Calculated properties

iron disilicide (FeSi₂) in No. 225, ε_biax = -1% in the (111) plane by MACE-MPA-0 (machine-learned potential) (remark: without LO-TO splitting) => highest Γ-point phonon frequency 282 cm⁻¹